Compound & Case & Method & Remark & Shift of the vacuum level by the adsorbate (relative to the adsorbate-free surface) [eV] \\
\hline
SiO$_{2}$ (amorphous, 4.1 surface OH per nm²) & adsorbed product of the step O-H* + SiPh(OMe)3 → O-Si(OMe)3* + C6H6, θ = 0.69 nm⁻² & r²SCAN on r²SCAN+rVV10 geometries & one small patch, and a learned potential made the glass; the surface is metastable, as it has a lower form; the product may have lower forms & -0.22 \\
hydroxylated α-Al$_{2}$O$_{3}$(0001) surface with 15.3 bridging OH groups per nm² & intact adsorbed AlMeCl2, θ = 0.73 nm⁻² & r²SCAN on r²SCAN+rVV10 geometries & - & 1.08 \\
bare monoclinic-phase HfO$_{2}$ ($\bar{1}$11) substrate & intact adsorbed SF6, θ = 0.76 nm⁻² & r²SCAN on r²SCAN+rVV10 geometries & - & -0.34 \\
unpassivated silicon (100) in the p(2×2) tilted-dimer structure & reacted TiI4 (split into I3Ti (on Si) and I (on Si)), θ = 0.85 nm⁻² & r²SCAN on r²SCAN+rVV10 geometries & other products may be lower & -0.19 \\
(0001) face of beta-Si$_{3}$N$_{4}$ bearing 6.0 NH$_{2}$ and 6.0 NH species per square nanometre & adsorbed product of the step N-ZrCl3* + NH3 → N-ZrCl2(NH2)* + HCl (earlier: ZrCl4 binds at N-H and loses Cl as HCl), θ = 0.67 nm⁻² & r²SCAN on r²SCAN+rVV10 geometries & the product may have lower forms & 1.32 \\